First-principles data

r²SCAN run on CoNiAlSi2 in P2/m, 1 + 1 superlattice finished: average bond length from Co to its 11 closest atoms = 2.460 Å, average bond length from Ni to its 11 closest atoms = 2.474 Å